Calculated properties

Task: estimate the r2SCAN result for KTlH2Cl4 [I422, no. 97].
Answer: minimum optical phonon frequency ω_min at the Γ point (imaginary modes negative) 38.91 1/cm, average high-frequency dielectric constant 2.998, directionally averaged long-wavelength refractive index 1.731 and birefringence (n_e − n_o) -0.104

Q: What does r2SCAN give for InOF [P2_1/c, no. 14]?
A: The minimum optical phonon frequency ω_min at the Γ point (imaginary modes negative) is 67.20 1/cm, the average high-frequency dielectric constant is 3.514 and the directionally averaged long-wavelength refractive index is 1.875.

Task: estimate the r2SCAN result for scheelite-type CaMoO4 (-2% equibiaxial strain in (001)).
Answer: minimum optical phonon frequency ω_min at the Γ point (imaginary modes negative) 104.1 1/cm, average high-frequency dielectric constant 3.802, directionally averaged long-wavelength refractive index 1.950 and birefringence (n_e − n_o) 0.012
Experiment gives unstrained CaMoO4 (powellite, I41/a) a size of the birefringence of 0.011 (at 589 nm). Experiment gives unstrained CaMoO4 (powellite, tetragonal, I41/a) a refractive index of 1.974 (at 589 nm).

Q: What does PBEsol give for Mg3VRh4 [P4/mmm, no. 123]?
A: The minimum optical phonon frequency ω_min at the Γ point (imaginary modes negative) is 129.0 1/cm, the ab-plane electron-phonon resistivity at 300 K is 11.92 μΩ cm, the 300 K lattice-scattering resistivity along c is 7.360 μΩ cm, the electron-phonon coupling constant λ is 0.150 and the electron mean free path (EMFP) at 300 K is 18.98 nm.

Task: estimate the PBEsol result for Hg2Ge2P3Sb [C2].
Answer: minimum optical phonon frequency ω_min at the Γ point (imaginary modes negative) 31.37 1/cm

Q: What does PET-OMat-S (machine-learned potential) give for Ca2HfZrP4 [P2/m, no. 10]?
A: The minimum optical phonon frequency ω_min at the Γ point (imaginary modes negative) is 88.29 1/cm.

Q: What does PBEsol give for Zr2InAl [P4/mmm, no. 123] (-1% equibiaxial strain in (100))?
A: The minimum optical phonon frequency ω_min at the Γ point (imaginary modes negative) is 105.9 1/cm.

Task: estimate the PET-OMat-S (machine-learned potential) result for MgGa2GeN4 [I-42m, no. 121] (uniaxial strain ∥ [001]: -0.5%).
Answer: minimum optical phonon frequency ω_min at the Γ point (imaginary modes negative) 196.9 1/cm